Computed values

| Formula | Space group | System | Functional | Remark | Result |
|---|---|---|---|---|---|
| Ti2AlN | P6_3/mmc, no. 194 | Hf diffusing by the vacancy mechanism, replacing aluminum, with an aluminum-site vacancy as its partner | r2SCAN | this method missed its lab check; an upper bound | diffusion activation energy at constant vacancy concentration 0.85 eV |
| 4H-silicon carbide | - | Ga dopant on a Si site adjacent to a Ti dopant on a Si site, 4H polytype, charge 0, spin 1/2, on the hexagonal site of Si and the quasi-cubic site of Si, about Cs symmetry, nucleus: Si with 4 C at 1.88 to 1.90 Å, 1.88 Å from the atom with the most spin, mean of 2 alike | DD-PBE0 on HSE06 geometries | probably depends on the cell's size | Voronoi spin population of the atom 0.009 electrons |